Computed values

crystal & system & method & remark & a$_{iso}$(¹¹B) [MHz] & ¹¹B anisotropic hyperfine constant b (A∥ = a + 2b) [MHz] & boron-11 quadrupole coupling constant (QCC) [MHz] & spin-up minus spin-down electron count in the atom's Voronoi cell [electrons] \\
\hline
h-BN & defect pair of a B-site vacancy and C incorporated on the B sublattice (V$_{\mathrm{B}}$–C$_{\mathrm{B}}$), at the measured lattice, charge 0, spin 1, about Cs symmetry, nucleus: B with 3 N at 1.40 to 1.45 Å, 1.4 Å from the atom with the most spin & DD-PBE0 on HSE06 geometries & not fully relaxed & -4.41 & 3.52 & 3.52 & 0.006 \\